First-principles data

According to PBEsol ΔSCF on r²SCAN+rVV10 geometries, an O atom (in C2H8NOSi; bonded to H and Si; accepting an H bond from O, donating an H bond to O) of the adsorbed product of the step O-SiH(NMe2)2* + H2O → O-SiH(NMe2)(OH)* + HNMe2 (earlier: SiH(NMe2)3 binds at O-H and loses NMe2 as HNMe2) on amorphous SiO2 with 4.1 OH groups/nm² (coverage 0.69 × 10¹⁴ cm⁻²) (remark: its lab check passed, but had no case like this; one small patch, and a learned potential made the glass; the surface is metastable, as it has a lower form; the product may have lower forms) has a core-level O 1s binding energy (from the vacuum level of the adsorbate-free surface, calibrated to one measured line) of 538.03 eV and a core-level O 1s binding-energy shift (relative to the substrate's own line) of -0.13 eV.
According to PBEsol ΔSCF on r²SCAN+rVV10 geometries, an O atom (bonded to H and C, and to Hf of the surface; donating an H bond to O) of intact adsorbed acetylacetone (enol) on HfO2(001) (monoclinic, clean surface) (coverage 0.95 × 10¹⁴ cm⁻²) (remark: its lab check passed, but had no case like this; the surface is metastable, as it has a lower form; at best metastable, as a reacted form is lower; a bond of the surface opens) has a core-level O 1s binding energy (from the vacuum level of the adsorbate-free surface, calibrated to one measured line) of 538.49 eV and a core-level O 1s binding-energy shift (relative to the substrate's own line) of 2.31 eV.
At the PBEsol ΔSCF on r²SCAN+rVV10 geometries level, an O atom (in CO2; bonded to C; accepting 2 H bonds from O) of reacted CO2 (turned into CHO3 (with OH from the slab, on Al)) on amorphous Al2O3 with 7.2 OH groups/nm² (coverage 0.90 × 10¹⁴ cm⁻²) (remark: one small patch, and a learned potential made the glass; the surface is metastable, as it has a lower form; other products may be lower) shows a core-level O 1s binding energy (from the vacuum level of the adsorbate-free surface, calibrated to one measured line) of 537.34 eV and a core-level O 1s binding-energy shift (relative to the substrate's own line) of 1.30 eV.